First-principles data

When SmAlO3 in Pnma is calculated with PBEsol, the Hubbard-I f-to-conduction-band excitation energy is 7.6 eV.